Computed values

orthorhombic MnFeGeO₄ in Pnma, #62 by r2SCAN+U+rVV10 -> cell volume per atom 12 Å3/atom